First-principles data

Zr$_{3}$CdO (space group Pm$\bar{3}$m, no. 221) by DFT-r2SCAN -> mass per unit volume 7.40 g/cm³, energy above the convex hull of competing phases 88 meV atom⁻¹, cohesive energy E$_{c}$ 5.36 eV per atom, DOS(E$_{F}$) 0.98 per eV per atom
Magnéli phase V$_{6}$O$_{11}$ by r2SCAN+U -> bulk modulus B 198 GPa
Cu$_{3}$AsTe$_{4}$ (space group I$\bar{4}$2m, no. 121), (102) face by DFT-r2SCAN -> surface energy per unit area 0.30 J/m2
BaIrIn$_{2}$ (space group Cmcm, no. 63) by optB86b-vdW -> mass per unit volume 9.07 g/cm³, energy above the convex hull of competing phases -3 meV atom⁻¹, DOS(E$_{F}$) 0.46 per eV per atom
zircon ThGeO$_{4}$ by DFT-r2SCAN -> highest Γ-point phonon frequency without LO–TO splitting 827 cm^-1, total IR intensity per unit volume between 770 and 1250 cm⁻¹ 0.00 km/mol per Å³
ScPtSi$_{2}$ (space group Pnma, no. 62) by phonons alone in r2SCAN, at 300 K -> r2SCAN electron mean free path at 300 K 4.7 nm
Si2Te (space group Cmcm) by Boltzmann equation in r2SCAN+rVV10 -> coherence fraction κ$_{C}$/(κ$_{P}$ + κ$_{C}$) at 300 K from r2SCAN BTE calculations 0.37 %, mean relative phonon linewidth at 300 K (dispersion-corrected r2SCAN) 0.8 %
Tl4Pb4Sn (space group I4/mmm) by r2SCAN+rVV10 -> shear modulus μ 8 GPa, Young's modulus 24 GPa
Ga$_{4}$Sb$_{3}$P (space group P$\bar{4}$3m, no. 215) by Boltzmann equation in r2SCAN+rVV10 -> coherence fraction κ$_{C}$/(κ$_{P}$ + κ$_{C}$) at 300 K from r2SCAN BTE calculations 0.71 %, lattice thermal conductivity anisotropy ratio κ$_{max}$/κ$_{min}$ at 300 K (BTE, r2SCAN) 1.00, smallest principal value of the lattice thermal conductivity tensor at 300 K from the Boltzmann transport equation with r²SCAN 22.63 W m-1 K-1, average phonon linewidth-to-frequency ratio at 300 K from the Boltzmann transport equation with r2SCAN 0.63 %, average lattice thermal conductivity at 300 K (r2SCAN+rVV10) 22.63 W m-1 K-1
HfZrTi$_{2}$Sb$_{2}$ (space group I4mm, no. 107), wavelength: 555, thickness: 200 by DFT-PBEsol -> CIE b* 8, chroma √(a*² + b*²) 8, flat-surface absorptance averaged over the solar spectrum 45 %, luminous transmittance in daylight (200 nm film) 0.00 %, hyperbolic bandwidth 0.00 eV, difference in reflectivity between polarization directions at a wavelength of 555 nm 8 points
Mg$_{2}$Ru$_{3}$O$_{8}$ (space group C2/m, no. 12) by DFT-HSE06 -> calculated min. direct gap 0.99 eV
Zr$_{3}$GeN$_{2}$ (space group P6$_{3}$/mmc, no. 194) by phonons alone in r2SCAN, at 300 K -> electron λ$_{mfp}$ (300 K, r2SCAN, any SOC correction applied) 4.7 nm, resistivity due to phonon scattering at 300 K, calculated with the r2SCAN functional and any correction for spin-orbit interaction 37.11 μΩ·cm